DFT results

Cs3H2F (space group I4/mmm), (100) surface, 6.5 Å film by HLE17 → computed smallest direct gap 2.712 eV
HBiSe2O6 (space group Cc, #9), isolated sheet, 1 ML by r2SCAN+D3(BJ) → computed smallest direct gap 4.464 eV
ordered In1.5Ga0.5NAs (space group Cm, #8), (010) facet, 5.7 Å thin film by EV93 → computed smallest direct gap 0.926 eV
Sc2S3 (space group P-3m1, #164), isolated sheet, number of layers: 3 by evGW0@r2SCAN → computed smallest direct gap 4.355 eV; vs experiment: bulk Sc2S3 (Fddd): band gap = 2.8 eV